Simulation summary

Mo1 Pd2 Rh1 (#99)
functional: r2SCAN
lightness (L*): 86
a*: 1
CIELAB b* (+ yellow, − blue): -1
C*: 1

In1 O1 Sr1 Y2 (#123)
functional: r2SCAN
lightness (L*): 79
a*: -2
CIELAB b* (+ yellow, − blue): 9
C*: 9

Co2 Ge7 Sc3 (#65)
functional: r2SCAN
lightness (L*): 80
a*: 1
CIELAB b* (+ yellow, − blue): 1
C*: 1

Cu3Au-type ZrIr₃
functional: r2SCAN
lightness (L*): 75
a*: 6
CIELAB b* (+ yellow, − blue): -4
C*: 7

La1 Ru1 Sc1 Si2 (#119)
functional: r2SCAN
lightness (L*): 77
a*: 1
CIELAB b* (+ yellow, − blue): 3
C*: 3

Cu1 Ga1 Zn1 (#216)
functional: r2SCAN
lightness (L*): 87
a*: 6
CIELAB b* (+ yellow, − blue): 8
C*: 10

bismuth phosphide (BiP) (#12)
functional: r2SCAN+rVV10
lightness (L*): 78
a*: 1
CIELAB b* (+ yellow, − blue): 3
C*: 3

Au1 Pd2 Ti1 (#59)
functional: r2SCAN
lightness (L*): 79
a*: 3
CIELAB b* (+ yellow, − blue): 0.00
C*: 3